First-principles data

Task: estimate the r²SCAN+rVV10 result for a free-standing (010) film of 7 cation layers cut from polar orthorhombic (Pca21) HfO2 (polar axis c, bare) (remark: not checked against measurements).
Answer: average M–O_2c bond length at the lower-vacuum-level surface 2.02 angstrom, mean Bader charge on O atoms coordinated by 2 cations on the lower-vacuum-level face -1.28 e, average M–O_3c bond length at the lower-vacuum-level surface 2.07 angstrom and mean Bader charge on O atoms coordinated by 3 cations on the lower-vacuum-level face -1.29 e